Calculated properties

* cubic SBr4 in I-43m, No. 217: r2SCAN+rVV10 atomic volume 29.4 A^3/atom
* triclinic RbVSe2 (rubidium vanadium selenide) in P-1, No. 2: r2SCAN+rVV10 ρ 4.03 g/cc, signed distance to the hull of all other phases (positive above) 65 meV/atom, E_coh 3.93 eV/atom
* rhombohedral LiMnVO5 (lithium manganese vanadium oxide) in R32, No. 155: r2SCAN+U atomic volume 12.4 A^3/atom
* orthorhombic LiKSiN2 in Cccm, No. 66: HSE06 calculated VBM–CBM gap 4.27 eV
* orthorhombic TeO2 in Pnma, No. 62: r2SCAN ρ 6.33 g/cc, signed distance to the hull of all other phases (positive above) 126 meV/atom, E_coh 3.58 eV/atom; vs lab value: TeO2 (P41212): cohesive energy 3.57 eV per atom (heats of formation); TeO2 (paratellurite, P41212): density 6 g/cm³ (293 K)
* NaAcSe2 in P-3m1: r2SCAN+rVV10 ρ 5.47 g/cc, signed distance to the hull of all other phases (positive above) 83 meV/atom, E_coh 4.51 eV/atom
* Cs2Ba8Te9 in R-3m: r2SCAN+rVV10 ρ 4.93 g/cc, signed distance to the hull of all other phases (positive above) 44 meV/atom, E_coh 4.14 eV/atom
* hexagonal NaSnSb (sodium tin antimonide) in P63mc, No. 186: HSE06 calculated smallest valence-to-conduction band separation at the same k-point 0.65 eV, ρ 4.55 g/cc